Simulation summary

Crystal & Space group & Theory & Remark & Energy of mixing from AlF3 and AlCl3 in the Pm-3m structure [meV/atom] \\
\hline
Al2ClF5 & I4/mmm, No. 139 & vdW-DF-cx & doubtful: it includes the strain energy of another functional's geometry & 84.46 \\
Al2Cl3F3 & Fmmm, No. 69 & TPSS & doubtful: it includes the strain energy of another functional's geometry & 86.07 \\